Simulation summary

Compound	Symmetry	Case	Functional	Largest paramagnetic-state d-shell local moment at long times [Bohr magnetons]	max. instantaneous d moment [Bohr magnetons]
Hf3N8VZr4	R-3m, No. 166	neutral zirconium vacancy (site 2 of 2), 32 atoms/cell	PBEsol+DMFT	2.241	2.604